compound & space group & functional & field gradient Vzz (F) [×10²¹ V/m²] & field gradient's asymmetry (F) \\
\hline
monoclinic CsSeO$_3$F & P2$_1$/c & r2SCAN meta-GGA & 21.2 & 0.01 \\